According to r2SCAN, MgSc4C2Sb (space group P-6m2, no. 187) has a shortest Sc–C distance of 2.28 angstrom, a shortest Sc–Sb distance of 3.08 angstrom and a Mg–Mg nearest-neighbor distance of 3.37 angstrom.

At the r2SCAN+rVV10 level, ZrTl2Br5F (space group I4mm, no. 107) shows an occupation n_4p per Br atom of 5.3, a band center ε_4p − E_VBM of occupied Br states of -1.69 eV, an occupation n_2p per F atom of 5.5 and a band center ε_2p − E_VBM of occupied F states of -4.31 eV.

At the r2SCAN level, Ag4RuSc5 (space group P4/mmm, no. 123) shows a Drude plasma energy ħΩ_p of 4.29 eV, an rms band velocity at the Fermi level of 4.71 ×10⁵ m/s, a resistivity–mean free path product (ρλ) of 13.7 ×10⁻¹⁶ Ω m², an ω_p,min of 4.29 eV, a largest intraband plasma frequency of 4.30 eV and a ρλ along the most favorable axis of 13.2 ×10⁻¹⁶ Ω m².

At the r2SCAN level, Cu4Zn5 (space group I4/mmm) shows an occupation n_3d per Cu atom of 9.8, a centroid of the occupied Cu 3d PDOS (E_F = 0) of -3.35 eV, an occupation n_3d per Zn atom of 10 and a centroid of the occupied Zn 3d PDOS (E_F = 0) of -7.94 eV.

According to r2SCAN, PdRhLaSb2 (space group P4/nmm, no. 129) has an occupation n_5d per La atom of 2.1, a centroid of the occupied La 5d PDOS (E_F = 0) of -2.39 eV, an occupation n_4f per La atom of 0.2, a centroid of the occupied La 4f PDOS (E_F = 0) of -1.65 eV, an occupation n_4d per Rh atom of 8.5 and a centroid of the occupied Rh 4d PDOS (E_F = 0) of -2.87 eV.

According to r2SCAN, ZnAg5Ca6 (space group Cmmm, no. 65) has a L* value of 81, an a* value of 1, a color parameter b* of 11 and a chroma (C*_ab) of 11.

According to r2SCAN, ScAg3Y2S6 (space group C2/m, no. 12) has an occupation n_4d per Ag atom of 9.8, a band center ε_4d − E_VBM of occupied Ag states of -3.23 eV, an occupation n_4d per Y atom of 1.8, an occupation n_3d per Sc atom of 1.6, an occupation n_3p per S atom of 4.9 and a band center ε_3p − E_VBM of occupied S states of -2.71 eV.

According to r2SCAN, TaIr5Ga4 (space group P4/mmm) has an interband part of Im ε(ω) at a photon energy of 3 eV of 14 and an interband part of Im ε(ω) at a photon energy of 5 eV of 11.

According to r2SCAN+rVV10, SrAuCrTe3 (space group P21/m) has a mean Bader basin volume V_Bader of Sr of 19.7 Å3, a mean Bader basin volume V_Bader of Au of 22.4 Å3, a mean Bader basin volume V_Bader of Cr of 12.7 Å3 and a mean Bader basin volume V_Bader of Te of 36.2 Å3.

According to HSE06, In4Se3S (space group Pmn2_1, no. 31) has a calculated minimum direct energy gap of 1.48 eV and a calculated band gap including spin-orbit coupling of 1.37 eV.

According to r2SCAN, RuMnY2Si2 (space group P-4m2, no. 115) has an occupation n_4d per Y atom of 2.1, a centroid of the occupied Y 4d PDOS (E_F = 0) of -2.03 eV, an occupation n_3d per Mn atom of 5.6, a centroid of the occupied Mn 3d PDOS (E_F = 0) of -2.93 eV, an occupation n_4d per Ru atom of 7.5 and a centroid of the occupied Ru 4d PDOS (E_F = 0) of -2.54 eV.

At the r2SCAN level, SrSiP2 (space group C2/c, no. 15) shows a D_calc of 3.20 g/cm³.